Relaxed structures from a DFT study of these cases:
- H2 adsorbed on amorphous Ta2O5 with 4.7 OH per nm², carrying the product of O-H* + MoO2(acac)2 → O-MoO2(acac)* + Hacac
- the reaction MoO2(acac)* + H2 → MoHO2* + Hacac on amorphous Ta2O5 with 4.7 OH per nm², carrying the product of O-H* + MoO2(acac)2 → O-MoO2(acac)* + Hacac
- the reaction MoO2(acac)* + H2 → MoHO(OH)(acac)* on amorphous Ta2O5 with 4.7 OH per nm², carrying the product of O-H* + MoO2(acac)2 → O-MoO2(acac)* + Hacac

They can include metastable forms and reference structures, such as a clean host or a free molecule. Learned potentials proposed many of the starting structures, and made any amorphous part.

A slab (C5H18MoO70Ta24), relaxed in r2SCAN+rVV10 with the first 49 atoms held:
118
Lattice="11.1278 0 0 -0.443 11.4116 0 0 0 27.5" pbc="T T F"
H 3.724 9.519 6
H 2.882 7.387 6.176
O 2.842 9.295 6.318
O 2.924 6.495 6.567
H 0.595 9.244 6.573
H 1.854 0.684 7.546
O 0.745 9.534 7.479
H 6.773 5.905 7.679
O 9.882 7.999 7.74
O 7.698 6.181 7.752
O 4.599 10.292 7.785
O 2.536 0.328 8.125
O 4.84 5.154 8.054
Ta 2.679 9.712 8.248
Ta 3.183 6.081 8.387
O 7.596 0.341 8.471
O 9.711 10.951 8.577
H 5.228 4.592 8.747
O 1.61 5.16 8.701
O 10.525 2.332 8.774
O 10.202 5.142 8.752
Ta 9.133 6.652 8.841
O 3.209 7.957 8.753
Ta 5.841 0.005 9.033
O 1.934 2.64 8.963
Ta 10.502 9.309 9.037
O 4.866 1.625 9.154
Ta 9.224 1.087 9.33
Ta 0.372 3.85 9.551
O 7.918 2.576 9.663
O 1.227 9.526 9.707
Ta 3.028 1.444 9.814
O 8.508 8.423 9.819
O 3.427 10.754 9.916
O -0.254 7.551 10.129
O 3.652 5.792 10.381
O 8.093 5.994 10.474
O 5.946 4.169 10.618
O 5.814 10.594 10.649
Ta 7.89 4.029 10.814
O 9.86 3.814 10.904
O 9.649 0.663 11.041
O 5.704 8.032 10.97
O 10.435 9.963 11.014
O 1.763 1.004 11.234
O 3.557 2.826 11.165
O 1.224 3.877 11.188
Ta 7.494 7.897 11.373
O 2.809 8.551 11.393
Ta 0.797 8.456 11.533
Ta 4.329 4.606 11.559
Ta 4.377 9.505 11.608
Ta 0.254 0.006 12.206
O 1.244 6.782 12.432
O 7.682 9.426 12.451
O 3.818 11.2 12.541
O -0.025 2.02 12.578
O 7.978 3.537 12.575
O 10.154 8.069 12.641
Ta 1.954 2.73 12.729
O 0.988 9.974 12.725
O 5.387 5.423 12.935
Ta 9.998 3.551 13.011
O 2.902 4.631 12.975
O 7.668 6.815 12.999
O 10.006 5.4 13.077
O 4.77 8.913 13.332
O 3.599 2.329 13.688
O 9.761 11.098 13.7
O 1.692 0.87 13.771
O 0.797 3.898 13.861
Ta 1.663 5.861 14
Ta 3.563 0.425 14.108
Ta 9.628 7.04 14.075
Ta 8.221 10.185 14.121
O 7.259 0.016 14.214
Ta 6.517 5.881 14.364
O 3.029 7.044 14.464
O 9.303 3.047 14.669
O 0.153 6.853 14.884
O 8.635 8.515 14.949
O 2.987 10.093 15.014
O 8.378 5.732 15.179
Ta 4.052 8.529 15.17
O 5.642 7.162 15.295
O 4.958 0.842 15.44
O 6.449 4.254 15.352
H 0.247 0.011 15.946
O 5.58 9.674 15.949
O 1.733 5.196 15.995
Ta 6.68 0.426 16.053
Ta 8.216 3.867 16.065
O 8.097 10.778 16.142
H 6.257 9.067 16.274
O 7.511 2.066 16.371
O 10.208 4.342 16.63
O 3.454 8.064 16.928
H 8.409 10.229 16.865
C 0.252 11.378 16.942
H 0.958 10.551 16.991
C 1.344 1.275 17.23
O 0.53 2.29 17.198
Mo 0.768 4.308 17.215
H 3.045 7.244 17.219
H 5.249 3.093 17.383
H 3.291 0.469 17.527
C 2.694 1.369 17.51
H 10.567 11.227 17.657
C 3.283 2.592 17.881
O 2.615 3.669 17.914
O 7.929 4.376 17.877
O 5.962 11.399 17.91
H 5.584 10.563 18.193
C 4.711 2.718 18.261
H 8.608 4.633 18.506
H 5.158 1.773 18.557
O 0.623 5.207 18.636
H 4.82 3.471 19.04
